Simulation summary

amorphous Ta₂O₅ surface with OH at an areal density of 4.7 nm⁻², surface O atom (bonded to 2 Ta; 1.9 Å below the adsorbate-free surface's top heavy atom) beside the adsorbed product of the step O-Ti(NMe2)3* + H2O → O-Ti(NMe2)2(OH)* + HNMe2 (earlier: Ti(NMe2)4 binds at O-H and loses NMe2 as HNMe2), coverage 0.79 per nm² / PBEsol ΔSCF on r²SCAN+rVV10 geometries (remark: its lab check passed, but had no case like this; one small patch, and a learned potential made the glass; the surface is metastable, as it has a lower form; the product may have lower forms) / core-level O 1s binding energy (from the vacuum level of the adsorbate-free surface, calibrated to one measured line) 535.03 eV / core-level O 1s binding-energy shift (relative to the substrate's own line) -0.31 eV
HfO2, recoiling Hf atom, monoclinic baddeleyite structure, axes a < b < c, β = 99°, bonded to 7 O, 192-atom cell at 0 K, kicked about 3° off [010], 38° from pointing at a bonded neighbour, on a line that passes 1.3 Å from the O atom 1.6 Å ahead, one trajectory after a recoil of 42.8 eV / r²SCAN molecular dynamics / distance of the struck atom from its site (at 9.58 fs) 0.64 Å / distance of the struck atom from its site (at 12.96 fs) 0.85 Å / distance of the struck atom from its site (at 18.29 fs) 1.16 Å / distance of the struck atom from its site (at 28.03 fs) 1.69 Å / distance of the struck atom from its site (at 40.68 fs) 2.34 Å / distance of the struck atom from its site (at 62.06 fs) 3.17 Å
bare Ta(110), surface Ta atom (bonded to 10 Ta, and to Cl and Hf of the adsorbate; level with the adsorbate-free surface's top heavy atom; one of 2 alike) beside the adsorbed product of the step HfCl4 → HfCl3* + Cl*, coverage 0.81 per nm² / r²SCAN+rVV10 (remark: the product may have lower forms) / shortest bond length Ta-Ta 2.75 Å / longest bond length Ta-Ta 3.40 Å / bond length Ta-Cl (to the adsorbate) 2.69 Å / bond length Ta-Hf (to the adsorbate) 2.88 Å
iridium monosilicide (IrSi) in #62, rhodium diffusion by exchange with a vacancy, on Ir's site, paired with a vacancy of Ir, axes b < a < c, rich limits set by the pure elements or spontaneous vacancies, ignoring other compounds / DFT (r2SCAN) (remark: this method missed its lab check; an upper bound; diffusion in real samples may be far faster) / activation energy of diffusion with equilibrium vacancies (Ir-rich) 4.71 eV / activation energy of diffusion with equilibrium vacancies (Si-rich) 3.25 eV
diamond cubic silicon in #227, nitrogen–sulfur defect pair (Nᵢ–S_Si), charge 0, Cs symmetry, local vibrational mode: the 3rd highest of 3 / DFT (r2SCAN) (remark: may depend on the cell's size and k-points) / share of the mode's kinetic energy (on a Si 1.77 Å from the defect's N) 0.53 / share of the mode's kinetic energy (on a Si 1.74 Å from the defect's N) 0.18 / share of the mode's kinetic energy (on a Si 1.71 Å from the defect's N) 0.12 / share of the mode's kinetic energy (on the defect's N) 0.10
cubic boron arsenide, interstitial calcium diffusion, path: the lowest for long-range travel, charge +2 / DFT (PBEsol) (remark: not checked against measurements) / migration barrier 2.27 eV / migration volume (positive if pressure raises the barrier) 2.9 Å³ / slope of the migration barrier with tensile biaxial strain in the (001) plane -38 meV/% / slope of the migration barrier with tensile strain under uniaxial stress along [110] (minimum over orientations) -113 meV/% / slope of the migration barrier with tensile strain under uniaxial stress along [110] (maximum over orientations) 76 meV/%
C_O near the a-SiO₂/a-InGaZnO₄ interface, 1.2 Å into the amorphous SiO2 from interface 1 / DFT (r2SCAN) (remark: one site in one model; shallow levels aren't counted; includes a wider rearrangement of the stack; its depth differs with its charge) / stable charge with the Fermi level at the VBM of amorphous InGaZnO4 6 e / stable charge with the Fermi level at the CBM of amorphous InGaZnO4 4 e
amorphous Ga-Zn oxide (Ga:Zn = 5:1), Ga atom (neighbours O at 1.80, 1.81 and 1.87 Å; H at 1.67 Å; nearest metal Ga at 2.76 Å; 1.67 Å from the defect) at an O vacancy holding one H (charge +1; as H on metal; the missing O was bonded to 3 Ga; nearest metals Ga at 1.7 Å, Ga at 1.8 Å, Ga at 2.6 Å, Ga at 3.3 Å and Ga at 3.4 Å) / LAK ΔSCF on r²SCAN geometries (remark: not checked against measurements; a learned potential made the glass; includes a lasting rearrangement of the glass; without the cell's charged background, about 0.2 eV higher per unit of positive charge) / core-level Ga 2p binding-energy shift (relative to its element's mean in the defect-free film) 0.64 eV
SiIN(CH₃)₂(a) → SiN(CH₃)₂(a) + I(a) on Ti₅Si₃(0001)-Si/Ti / rev-vdW-DF2 (remark: this method missed its lab check; the program warned about an electronic state) / activation barrier from the adsorbed reactant 0.96 eV
ditantalum nitride (Ta₂N) in #162, phosphorus interstitial defect, most stable site, P takes a site of N and pushes that atom out, P next to 6 Ta, host N displaced off the lattice sites / DFT (r2SCAN) / shortest P-Ta distance 2.31 Å / distance of P from the nearest ideal N site (a vacated one) 0.04 Å
Ga- and F-doped o-Hf₀.₅Zr₀.₅O₂ (Pca2₁), Ga on 3.12% of cation sites and F on 1.56% of anion sites, stress-free, one quasi-random Zr16Hf15GaO63F cell / r²SCAN+rVV10 / mean Bader charge of F -0.80 e
wurtzite AlN in P63mc, O on N's site next to a vacancy of N, charge -2, Cs symmetry, atom: the defect's O, with 3 Al as neighbours / RPBE at r²SCAN's lattice / single-atom (Einstein) wavenumber (stiffest axis, with all other atoms held) 611 cm-1
the gas-phase ligand exchange GeH3Cl + SiH4 → GeH4 + SiH3Cl / PW6B95-D3(BJ)//ωB97X-D3(BJ) (remark: not checked against measurements) / activation enthalpy at 298 K (from separated reactants, singlet path) 173.2 kJ/mol
bare Ge(100), with buckled dimers (p(2×2)), band of the C-H stretch of CH3 bonded to N (the lower in wavenumber of 2 such; one mode per cell) at the reacting site after the step Hf(NEtMe)4 → Hf(NEtMe)3* + NEtMe*, 1.3 nm² cell / DFT (PBEsol) (remark: not checked against measurements; another conformer than in r2SCAN+rVV10; the product may have lower forms; rough, from few k-points) / infrared intensity (per cell, summed over both in-plane directions) 72 km/mol
Ge at the Σ5 (310)[001] symmetric tilt grain boundary in fcc Ir, most stable site, one solute atom per 0.94 nm² / DFT (r2SCAN) / shortest Ge-Ir distance from the solute 2.43 Å / Bader charge of the Ge solute 0.71 e / Voronoi volume of the Ge solute 14.8 Å³
amorphous oxide of In and Ga in the atomic ratio 1:2, Ga atom (bonded to 4 O; 3.35 Å from the defect) at interstitial H (charge +1; as a hydroxyl; nearest metals Ga at 2.3 Å, Ga at 2.7 Å, In at 2.7 Å, Ga at 2.8 Å and Ga at 2.9 Å) / DFT (r2SCAN) (remark: not checked against measurements; a learned potential made the glass; includes a lasting rearrangement of the glass; without the cell's charged background, about 0.2 eV higher per unit of positive charge; with the core hole its sign may differ) / initial-state Ga 1s binding-energy shift (relative to its element's mean in the defect-free film) -0.10 eV / initial-state Ga 1s binding-energy shift (relative to the same atom without the defect) -0.09 eV
amorphous indium gallium zinc oxide with an atomic ratio of In:Ga:Zn = 1:3:2, O atom (bonded to 1 Ga and 2 Zn; to 1 Ga and 3 Zn without the defect; 3.08 Å from the defect) at an O vacancy with one H 3.6 Å away (charge -1; as H on metal; the missing O was bonded to 1 Ga and 3 Zn; the metals nearest to the vacant site are Zn at 1.2 Å, Ga at 1.6 Å, Zn at 2.4 Å, Ga at 3.0 Å and Ga at 3.5 Å) / HSE06 on r²SCAN geometries (remark: such values missed their lab check; a learned potential made the glass; metals trap two of the electrons, and in HSE06 such forms are almost never as stable as charge +1) / quadrupole coupling C_Q of ¹⁷O 6.24 MHz
the gas-phase ligand exchange AlH(CH3)2 + SiF4 → AlH(CH3)F + SiF3CH3 / transition-state theory with Eckart tunneling on PW6B95-D3(BJ)//ωB97X-D3(BJ) (remark: not checked against measurements) / log10 of the rate constant in cm³ molecule⁻¹ s⁻¹ (100 °C, high-pressure limit) -19.0 / log10 of the rate constant in cm³ molecule⁻¹ s⁻¹ (200 °C, high-pressure limit) -18.0 / log10 of the rate constant in cm³ molecule⁻¹ s⁻¹ (300 °C, high-pressure limit) -17.4 / log10 of the rate constant in cm³ molecule⁻¹ s⁻¹ (400 °C, high-pressure limit) -16.9
layer of adsorbed CH3C(NCH3)2 on the Al/Ru-terminated RuAl(110) slab, 1.01 nm² cell, Me-amd: N,N'-dimethylacetamidinate / rev-vdW-DF2 / work function (1.0 per nm²) 3.80 eV / mean Bader charge per adsorbate (1.0 per nm²) -0.40 e / work function (2.0 per nm²) 3.22 eV / mean Bader charge per adsorbate (2.0 per nm²) -0.46 e / work function (3.0 per nm²) 2.77 eV / mean Bader charge per adsorbate (3.0 per nm²) -0.58 e
the reaction RuO(EtCp)* → RuO* + (EtCp)* on Ru(10-15) / harmonic transition-state theory on optB88-vdW//rev-vdW-DF2 (remark: the same calculation in rev-vdW-DF2 missed its lab check on barriers; an adsorbate's ring lies on the surface, and has nearly left its metal; the barrier may be too low, as DFT didn't follow the whole path) / log10 of the forward rate constant in s⁻¹ (200 °C) 10.9 / log10 of the forward rate constant in s⁻¹ (300 °C) 11.3 / log10 of the forward rate constant in s⁻¹ (400 °C) 11.6
strontium fluoride (SrF₂) in #225, fluorite-type structure, in tension along [111], other stresses relaxed / DFT (PBEsol) (remark: not checked against measurements) / engineering tensile strain at the peak stress 15 %
4H-silicon carbide, manganese substituting for carbon, 4H polytype, quasi-cubic (k) C site, charge +1, 2 unpaired electrons, Mn relaxed off the site, like an interstitial beside a vacancy, no free-carrier scattering, 1e20 defects/cm³, 300 K, relaxation-time approximation / PBEsol (partly with r²SCAN force constants) + T-matrix and Boltzmann transport (remark: the same calculation in r2SCAN missed its lab check on dopants that give free carriers; the defect's scattering is probably a little low; leaves out scattering by the defect's spin or reorientation; from a small supercell, whose images affect the defect strongly) / phonon frequency (below which 50% of the heat is carried) 2.3 THz / phonon mean free path (below which 50% of the heat is carried) 2000 nm
CH₃CO(ads) → CH₃C(ads) + O(ads) on Al-terminated NiAl(100) / harmonic transition-state theory on r²SCAN+rVV10//rev-vdW-DF2 (remark: the same calculation in rev-vdW-DF2 missed its lab check on barriers) / log10 of the forward rate constant in s⁻¹ (200 °C) 9.6 / log10 of the forward rate constant in s⁻¹ (300 °C) 10.2 / log10 of the forward rate constant in s⁻¹ (400 °C) 10.7 / log10 of the backward rate constant in s⁻¹ (300 °C, per site at unit coverages) 2.4
bis(dimethylamino)dimethylsilane on bare copper (100), coverage 0.99 per nm², intact / r²SCAN+rVV10 / shortest bond from adsorbate N to surface Cu 2.25 Å / largest change in Si-N bond length on adsorption 0.061 Å / largest change in C-N bond length on adsorption 0.036 Å / largest change in Si-C bond length on adsorption -0.017 Å
amorphous HfO₂/amorphous In₃GaZn₂O₈ heterostructure, Hf atom (bonded to 6 O at 2.05 to 2.14 Å; 2.3 Å from the defect's centre; 1.2 Å into the amorphous HfO2 from the interface) at an O vacancy (charge +2; 0.7 Å into the amorphous In3GaZn2O8 from the interface) in a stack / PBEsol ΔSCF on HSE06 geometries (remark: atoms' shifts narrowly missed their lab check; one small model of the interface; the frozen core made Hf's shifts 21% too large in test molecules) / core-level Hf 4f binding-energy shift (relative to the mean line inside the amorphous HfO2 without the defect) 0.31 eV / initial-state part of the Hf 4f shift (relative to the mean line inside the amorphous HfO2 without the defect) 0.31 eV / final-state (screening) part of the Hf 4f shift (relative to the mean line inside the amorphous HfO2 without the defect) 0.00 eV
alpha-alumina, hydrogen–gallium defect pair (Hᵢ–Ga_Al), charge 0, spin 1/2, about C3 symmetry, nucleus: Al with 6 O at 1.89 to 1.96 Å and 1 H at 1.96 Å, 1.96 Å from the atom with the most spin / hybrid DFT (HSE06) (remark: this charge is never the stable one; the isotropic part lacks core polarization) / isotropic ²⁷Al hyperfine coupling a -25.7 MHz / axial ²⁷Al hyperfine coupling b (A∥ = a + 2b) 2.02 MHz
alpha-quartz silica in #154, zirconium–hafnium defect pair (Zr_Si–Hf_Si), charge -1, spin 1/2, about C1 symmetry, nucleus: Hf with 4 O at 1.92 to 1.95 Å, part of the defect, 3.06 Å from the atom with the most spin / hybrid DFT (HSE06) (remark: a lower, rearranged state exists) / net spin on the atom (in its Voronoi cell) 0.217 electrons / net s spin on the atom (in its PAW sphere) 0.004 electrons / net p spin on the atom (in its PAW sphere) 0.009 electrons / net d spin on the atom (in its PAW sphere) 0.098 electrons
HfS2 (P-3m1) with P on 1.04% of the S sites (3.1×10²⁰ cm⁻³), bulk layered crystal, periodic array of neutral dopants, at the undoped r2SCAN+rVV10 lattice, no spin-orbit coupling / TASK on r²SCAN+rVV10 geometries (remark: not checked against measurements) / shift on doping of the lowest level into which the valence band edge splits (minority spin) -0.162 eV / spectral weight of the lowest level into which the valence band edge splits (minority spin) 10 % / shift on doping of the second-lowest level into which the valence band edge splits (minority spin) -0.119 eV / spectral weight of the second-lowest level into which the valence band edge splits (minority spin) 16 % / shift on doping of the third-lowest level into which the valence band edge splits (minority spin) 0.003 eV / spectral weight of the third-lowest level into which the valence band edge splits (minority spin) 59 %
amorphous indium gallium zinc oxide with an atomic ratio of In:Ga:Zn = 2:1:1, O atom (bonded to 1 In, 1 Ga and 2 Zn; 2.83 Å from the defect) at an O vacancy holding one H (charge +1; as H on metal; the missing O was bonded to 3 In and 1 Zn; nearest metals In at 2.0 Å, Zn at 2.0 Å, In at 2.3 Å, In at 2.4 Å and Ga at 3.2 Å) / LAK on r²SCAN geometries (remark: such values missed their lab check; a learned potential made the glass) / quadrupole coupling C_Q of ¹⁷O 3.91 MHz
unpassivated hexagonal La₂O₃(0001), etch step *LaF + HF(g) → *LaF-F + H (on 1 O) (HF splitting its H-F bond; once the site has reacted with 1 HF), 1.20 nm² cell / RPBE//r²SCAN+rVV10 (remark: not checked against measurements) / reaction energy (from the separated reactants to the product) -1.12 eV / energy of the same dissociation (from the separated reactants to its lowest product found, which may be bonded otherwise than in the equation) -1.60 eV
aqueous equilibrium [Cu(C3H4N2)2]⁺ + C3H4N2 ⇌ [Cu(C3H4N2)3]⁺, ligand, in any protonation state: imidazole / ωB97M-V/C-PCM//B3LYP-D4 with no outer waters (remark: the same calculation in ωB97M-V/SMD missed its lab check) / log10 of the binding constant at 25 °C -0.5
the reactant complex of the gas-phase protolysis Ta((CH3)3CN)(N(CH3)2)3 + (CH3)2NNH2 → Ta(CH3N(CH3)NH)((CH3)3CN)(N(CH3)2)2 + HN(CH3)2, singlet / ωB97M-V//ωB97X-D3(BJ) (remark: not checked against measurements) / enthalpy at 298 K relative to the separated reactants -48.0 kJ/mol